Simulation summary

formula & space group & functional & lowest zone-center optical phonon frequency (negative if imaginary) [1/cm] \\
\hline
IrNi$_{5}$Zn$_{4}$ & P4/mmm, No. 123 & PET-OMat-S (machine-learned potential) & 56.57 \\
FrRbCu$_{2}$Te$_{2}$ & Cm, No. 8 & PBEsol & 31.80 \\
LaRhNiSi$_{2}$ & P4/nmm, No. 129 & MACE-MPA-0 (machine-learned potential) & 79.23 \\
HfAu$_{5}$Zn$_{4}$ & P4/mmm, No. 123 & SevenNet-l3i5 (machine-learned potential) & 17.32 \\
Cs$_{2}$TlAs & Amm2, No. 38 & MACE-MPA-0 (machine-learned potential) & 35.91 \\
Cu$_{2}$In$_{2}$Sb & C2/m, No. 12 & PET-MAD-S 1.6 (machine-learned potential) & 47.00 \\
ordered Hg$_{0.25}$Zn$_{0.75}$S$_{0.75}$Se$_{0.25}$ & R3m, No. 160 & Stillinger-Weber (force field) & 45.31 \\
YCu$_{3}$P$_{2}$ & P$\bar{3}$m1, No. 164 & PET-OMat-S (machine-learned potential) & 95.05 \\
ordered Cd$_{0.2}$Hg$_{0.8}$Se$_{0.4}$Te$_{0.6}$ & I$\bar{4}$m2, No. 119 & PBEsol & 18.16 \\
Ru$_{5}$Ni$_{3}$ & P3m1, No. 156 & r2SCAN & 52.22 \\
CsZnBr3 & C2/m & PBEsol & 20.71 \\
HfTiNbSi$_{6}$ & Imm2, No. 44 & PBEsol & 107.8 \\